| Compound | Case | Method | Remark | ²H quadrupole coupling e²qQ/h (C_Q), average magnitude over 15 sites [MHz] | min abs(C_Q) for ²H over 15 sites [MHz] | Magnitude of the ²H NQCC C_Q, highest of 15 sites [MHz] | Spread (1 s.d.) in the absolute value of the nuclear quadrupole coupling constant C_Q of ²H among 15 sites [MHz] | Arithmetic mean of the ²H C_Q magnitudes at the 4 sites where the O carrying the H is bound to 1 In and 1 Ga [MHz] | Size of the quadrupole coupling C_Q of ²H (mean over the 3 sites where its O is bonded to 1 In, 1 Ga and 1 Zn) [MHz] |
|---|---|---|---|---|---|---|---|---|---|
| InGaZnO4 in the amorphous state | hydroxyl's H at an O vacancy holding two H (charge +2) | LAK on r2SCAN geometries | such values missed their lab check, which had only other elements; a learned potential made the glass; some sites aren't minima in HSE06; some sites include a lasting rearrangement of the glass | 0.217 | 0.097 | 0.312 | 0.068 | 0.167 | 0.246 |